Computed values

Formula  Space group  Case  Functional  Ionization potential (IP) [eV]
SnHfO4  No. 14  (001) facet, 5.3 Å thick  DFT (LDA)  7.14